DFT results

Calculations on the second transition state of Al-N bond breaking during aqueous etching of AlN with H₃PO₄ (modeled by the Al(OH)₂(H₂O)-NH₂ cluster) (3 further explicit waters, etchant at 1 mol/L, a path on which the metal first binds the new group; at this point: Al-N breaks and H transfer) with ωB97M-V/SMD//B3LYP-D4 yield a Wiberg bond index of the Al–N bond to the leaving group of 0.12, a partial charge on the central Al from IAO population analysis of 1.53 e and a charge of the departing N atom in the intrinsic atomic orbital basis of -0.84 e.
Calculations on Si on Se's site in free-standing monolayer 1T-ZrSe2 with rev-vdW-DF2 (remark: one charge is never the lowest in HSE06 (negative U); such values missed their lab check) yield a charge-state transition level (−/2−) referenced to the VBM of 0.61 eV, a charge-state transition level (−/2−) under the CBM of -0.15 eV and a CTL (-1/-2) w.r.t. vacuum of -5.15 eV.
With HSE06 on r2SCAN geometries, we obtain for F-43m AlAs containing 6.8×10²⁰ cm⁻³ of Te_As defects (3.12% of As sites) (periodically doped with neutral impurities, r2SCAN cell parameters from before doping, excluding SOC) (remark: this method missed its lab check) a computed doping-induced band gap change between the host-like band edges of -0.023 eV.
Calculations on the C54-TiSi₂(111) surface step SiH₂Cl₂(a) → SiH₂Cl(a) + Cl(a) (Si-terminated, 4.4 CH₃CH(CH₃)O/nm² preadsorbed) (in-plane cell area 1.36 nm²) with harmonic transition-state theory on RPBE//rev-vdW-DF2 (remark: the surface itself rearranges; the layer rearranges into a lower form than its reference; an adsorbed state may be short-lived; the layer has a lower arrangement that the search missed; counts from the reactant's rearranged layer; the top may be too high, as its layer is in a higher form than the reactant's; the search may have missed a lower arrangement of the layer; getting through the layer probably has a higher barrier; the reactant is unbound in this method, so this means little) yield a log10 of the forward rate constant in s⁻¹ at 200 °C of -13.7, a log10 of the forward rate constant in s⁻¹ at 300 °C of -9.6 and a log10 of the forward rate constant in s⁻¹ at 400 °C of -6.6.
Calculations on Rh on Hf's site in monoclinic HfO2 in P21/c (charge -2, spin 1/2, about C1 symmetry, nucleus: O with 2 Hf at 2.00 to 2.09 Å and 1 Rh at 2.12 Å, 2.12 Å from the atom with the most spin) with PBEsol on HSE06 geometries yield an isotropic ¹⁷O hyperfine constant A_iso of -21.2 MHz, a ¹⁷O anisotropic HFCC A_aniso (A∥ = A_iso + 2A_aniso) of -2.95 MHz, a ¹⁷O quadrupolar coupling constant C_Q of -3.43 MHz and a local spin population from Voronoi analysis of 0.020 electrons.
With r2SCAN+rVV10, we obtain for an MFM capacitor at 0 V (ferroelectric: tetragonal P4mm BaTiO₃ (001), both electrodes: Pt (001)) (TiO₂-terminated, 17 cation planes thick, fcc Pt electrodes lattice-matched to the film, sharp monodomain model, top interface's terminal cations fully replaced by Hf, P up toward the top interface, cation planes numbered from the bottom (P-tail) interface) (remark: not checked against measurements) a N(E_F) in cation plane 1 of 0.12 per eV per cation, a N(E_F) in cation plane 2 of 0.0083 per eV per cation, a N(E_F) in cation plane 3 of 0.0080 per eV per cation, a N(E_F) in cation plane 4 of 0.00018 per eV per cation, a N(E_F) in cation plane 5 of 0.00034 per eV per cation and a N(E_F) in cation plane 6 of 5e-06 per eV per cation.
Calculations on a 4-atom Re cluster on monolayer MoS2 (lowest form found, unreacted with the surface) with GGA-PBEsol (remark: the same calculation in r2SCAN+rVV10 missed its lab check; the intact adatom is only metastable; rests on an intact structure that is metastable against reacting with the surface) yield an E_b = [n E_adatom/slab − E_cluster/slab − (n − 1) E_slab]/n of 2.88 eV and a reaction energy for cluster(N) → cluster(N−1) + isolated adatom, all adsorbed of 4.66 eV.
Calculations on the cleavage by aqueous F⁻ of the Si-N bond of Si(NH₂)₂-NH in the ring Si(NH₂)₂NH(SiH₂NH)₃, a cluster model for silicon nitride (3 additional explicit H₂O, etchant at 1 mol L⁻¹, associative reaction path) with B3LYP-D4/C-PCM (remark: this method missed its lab check; ωB97M-V's Si-N barriers are far below those from measured etch rates) yield a ΔG at 25 °C from the lower to the upper of the two points defining the ωB97M-V barrier of 101.7 kJ/mol.
With r²SCAN, we obtain for an O atom (bonded to 1 In and 2 Ga; 3.26 Å from the defect) at an O vacancy (charge 0; the missing O was bonded to 2 Ga and 1 Zn; nearest metals Ga at 1.5 Å, Zn at 1.8 Å, In at 2.5 Å, Ga at 3.0 Å and Zn at 3.2 Å) in amorphous In-Ga-Zn oxide (In:Ga:Zn = 2:3:1) (remark: not checked against measurements; a learned potential made the glass; with the core hole its sign may differ) an O 1s binding energy shift in the initial-state approximation, relative to the O mean in the pristine film of 0.10 eV and an O 1s BE shift (initial state only, same atom, defective minus pristine) of 0.32 eV.
With PBEsol on HSE06 geometries, we obtain for a Se-on-N substitution (Se_N) in aluminum nitride (charge 0, spin 1/2, about Cs symmetry, nucleus: Se with 4 Al at 2.28 to 2.36 Å, part of the defect, 2.36 Å from the atom with the most spin) (remark: the isotropic part lacks core polarization; in a test radical the isotropic part was over 25% off the all-electron value) an A_iso(⁷⁷Se) of -3.26 MHz and a uniaxial hyperfine parameter (A∥ − A_iso)/2 of selenium-77 of 0.40 MHz.
Calculations on cubic SrTiO₃ (Pm-3m) doped with Y on 6.25% of the Sr sites (1.0×10²¹ cm⁻³) (periodically doped with neutral impurities, r2SCAN cell parameters from before doping, excluding SOC) with LAK on r2SCAN geometries (remark: not checked against measurements; forms that distort the whole host were lower) yield a Fermi energy referenced to the CBM (RBA, dopant-free host, same electron density) of 0.147 eV and a rigid-band DOS at E_F of the host at the same n-type carrier concentration of 1.3e+22 per eV per cm³.
Calculations on [MoO₂(C₂HO₄)(C₂H₂O₄)(C₂O₄)]- in aqueous media (octahedral, singlet, ligand bound by 4 carboxyl O, protonated at carboxyl O ×3; ligand, in any protonation state: oxalate) with ωB97M-V/SMD//B3LYP-D4 with 12 explicit outer waters yield a total IAO charge on the outer water molecules of 0.20 e.
With r2SCAN+rVV10 on rescaled rev-vdW-DF2 geometries, we obtain for interstitial C in the subsurface of ferromagnetic Ni(111) (C areal density 2.1 nm⁻², energetically preferred site in the top 2.15 Å of the solid) (remark: the same calculation in rev-vdW-DF2 missed its lab check on pure metals) a reaction energy for CH₄(g) → C(absorbed) + 2 H₂(g) (negative if exothermic) of 1.98 eV and an energy relative to adsorbed C of -0.37 eV.
Calculations on the aqueous cleavage of the Si-O bond of SiF-O at a bridgehead of the cage Si(OSiH2O)3SiH (a cluster model of SiO2) by HF2⁻ (3 additional explicit H₂O, etchant at 1 mol L⁻¹, associative reaction path) with LC-ωPBE-D3(BJ)/SMD//B3LYP-D4 (remark: this method missed its lab check; the change with temperature is unreliable) yield a log10 of the per-bond transition state theory rate in s⁻¹ at 80 °C in 1 M etchant of 3.7.
With r2SCAN with HSE06 band edges, we obtain for an Ir-on-Zn substitution (Ir_Zn) in ordered Mg₀.₅Zn₀.₅O in Pmc2₁, orthorhombic (alloy with ordered site occupancies) a zero-phonon energy for electron capture at a centre of charge +2 of 2.12 eV, a structural relaxation energy after a defect of charge +2 captures an electron of 1.00 eV, a ⟨ħω⟩ (e⁻ capture, initial q = +2) of 74 meV, a lower limit on the Huang–Rhys factor for electron capture by a center of charge +2 of 13.5, a classical ΔE_b for nonradiative electron capture at charge +2 of 0.31 eV and an emission linewidth at 300 K for electron capture by the +2 charge state of 0.68 eV.
Calculations on a Ga atom (neighbours O at 1.82, 1.87 and 1.89 Å; H at 1.58 Å; nearest metal Zn at 2.86 Å; 1.58 Å from the defect) at an O vacancy with one H 2.0 Å away (charge 0; as H on metal; the missing O was bonded to 2 Ga and 1 Zn; the metals nearest to the vacant site are Ga at 1.6 Å, Zn at 2.1 Å, Ga at 2.3 Å, Ga at 3.1 Å and Zn at 3.1 Å) in amorphous 1:2:1 indium-gallium-zinc oxide with HSE06 on r2SCAN geometries (remark: not checked against measurements; a learned potential made the glass; this method's Ga and In couplings were 30 to 70% too small in two measured radicals; the isotropic part lacks core polarization; this form is never the stable one in HSE06) yield an A_iso(⁶⁹Ga) of 49.4 MHz, a gallium-69 principal hyperfine value of least magnitude of 43.7 MHz, an intermediate-magnitude principal value of the ⁶⁹Ga hyperfine tensor of 44.2 MHz and a principal value of A(⁶⁹Ga) with the largest magnitude of 60.4 MHz.
Calculations on the intermediate in the aqueous cleavage of the Si-H bond of Si(OSiH3)2(SiH3)-H (a cluster model of silicon's native oxide) by HF with H3O⁺ (3 further explicit waters, etchant at 1 mol/L, its parts already together, associative path; at this point: adduct) with B3LYP-D4/C-PCM yield a distance between the central Si and the leaving H of 1.487 Å, a silicon–fluorine distance in the new bond of 1.751 Å and an angle subtended at the central atom by the added group and the leaving group of 90 °.
Calculations on the reaction AlHCl* → AlCl* + H* on Al/Cu-terminated θ-CuAl2(101) with harmonic transition-state theory on r2SCAN+rVV10//rev-vdW-DF2 (remark: the same calculation in rev-vdW-DF2 missed its lab check on barriers) yield a log10 of the forward rate constant in s⁻¹ at 200 °C of 11.1, a log10 of the forward rate constant in s⁻¹ at 300 °C of 11.5, a log10 of the forward rate constant in s⁻¹ at 400 °C of 11.7 and a lg(k_rev/s⁻¹) at 300 °C, site-normalised, unit coverages of 8.6.
With rev-vdW-DF2, we obtain for the band of the O-H stretch of OH bonded to Hf (the lower in wavenumber of 2 such; one mode per cell) at the reacting site after the step Hf-O-H* + Ti(OMe)4 → Hf-O-Ti(OMe)3* + MeOH (earlier: HfCl4 binds at O-H and loses Cl as HCl, then H2O replaces the grafted group's Cl with OH, releasing HCl (three times)) on α-cristobalite SiO2(101) with 4.9 single silanols per nm² (1.6 nm² cell) (remark: not checked against measurements; the product may have lower forms) an out-of-plane IR intensity per cell of 3.0 km/mol.
With r2SCAN+rVV10//rev-vdW-DF2, we obtain for ring fragment cyclo[C(CHCH₃)CHCHCHCH] adsorbed on the Al-terminated Ni₂Al₃(10-11) facet (remark: the same calculation in rev-vdW-DF2 missed its lab check) an adsorption energy (negative values indicate binding) of -3.08 eV and an E_f (vs. CH₄(g), H₂(g)) of 6.27 eV.
With r2SCAN+rVV10//rev-vdW-DF2, we obtain for HCOOH* dissociating to HCOO* + H* on Ru(10-15) at 2.4 Me-amd/nm² (1.69 nm² cell, Me-amd: N,N'-dimethylacetamidinate) (remark: the same calculation in rev-vdW-DF2 missed its lab check on clean surfaces' barriers; any barrier to entering the layer is left out) a transition-state energy relative to the gas-phase reactant of -0.70 eV.
Calculations on layered hexagonal (held flat) Al0.75Sc0.25N with Si on 6.25% of the cation sites and compensating vacancies on 2.08% of the cation sites (clamped to the wurtzite phase's (0001) plane at +2% biaxial strain, one quasi-random Al32Sc12Si3N48 cell) with GGA-PBEsol (remark: not checked against measurements) yield a total energy difference with respect to the wurtzite-phase film of 133.5 meV per formula unit.
Calculations on the Al-Si pair (Al_Si–Si_Hf) in zircon-type hafnium silicate (charge -2, spin 1/2, about C1 symmetry, nucleus: O with 2 Si at 1.65 to 1.76 Å and 1 Hf at 2.35 Å, 1.76 Å from the atom with the most spin) with HSE06 yield an isotropic ¹⁷O hyperfine constant A_iso of -86.9 MHz, a ¹⁷O anisotropic HFCC A_aniso (A∥ = A_iso + 2A_aniso) of -7.74 MHz, a ¹⁷O quadrupolar coupling constant C_Q of -4.81 MHz, an electric field gradient asymmetry parameter of 0.77, a local spin population from Voronoi analysis of 0.052 electrons and a s-orbital spin population in the atom's PAW sphere of 0.009 electrons.
With r2SCAN on r2SCAN+rVV10 geometries, we obtain for a surface Ir atom (bonded to 9 Ir, and to Ti of the adsorbate; 0.1 Å above the adsorbate-free surface's top heavy atom) beside the adsorbed product of the step Ti(NMe2)4 → Ti(NMe2)3* + NMe2* on bare Ir(111) (coverage 0.98 per nm²) (remark: the product may have lower forms) a ground-state q_Bader(Ir) of -0.37 e and a QTAIM charge of Ir in the presence of the core hole, including the hole's charge of -0.49 e.